Computed values

crystal & space group & case & theory & result \\
\hline
MgHg2Te3 & Cc, no. 9 & - & r2SCAN+rVV10 & theoretical smallest valence-to-conduction band separation at the same k-point 0.67 eV \\
Zr15WSi16 & Cm, no. 8 & - & r²SCAN & volume 17 Å³ per atom \\
Co3O4 & Fd-3m & (100) surface & RPBE & E_ads(H) from RPBE -0.93 eV; E_ads(Cl) from RPBE -1.00 eV; difference in energy of adsorption (H minus Cl) at the GGA-RPBE level 0.08 eV \\
Ca4MnO5 & I4/m, no. 87 & - & r2SCAN+U & shear modulus G 79 GPa; elastic modulus 195 GPa \\
Cs3Ta(O2)4 & I-42m, no. 121 & - & HSE06 & theoretical smallest valence-to-conduction band separation at the same k-point 5.49 eV; theoretical band gap including spin-orbit coupling 5.30 eV; mass per unit volume 4.98 g/cm^3; formation energy ΔEcp relative to the most competing phases 117 meV atom⁻¹ \\
BaSi4O9 & P321, no. 150 & interstitial Mg & r2SCAN, against HSE06's band edges & defect donor level below the conduction band edge 1.00 eV; ionisation energy of the defect's deepest level with respect to the closer band edge 1.00 eV \\
α-SrSiO3 & C2/c, no. 15 & - & HSE06 & theoretical smallest valence-to-conduction band separation at the same k-point 6.53 eV; theoretical band gap including spin-orbit coupling 6.47 eV \\
Mg3PuN4 & P2/c, no. 13 & - & r²SCAN & E_form -1.0 eV atom⁻¹ \\